{"compound": "Co substituting for Ni at the Σ5 (210)[001] symmetric tilt grain boundary in NiAl with the CsCl structure", "system": "Ni substitutional site, 2.7 Å off the boundary plane, 1 solute/0.73 nm²", "method": "r2SCAN", "remark": "not checked against measurements", "segregation energy relative to a substitutional site in bulk NiAl (negative = favorable segregation) [eV]": 0.02}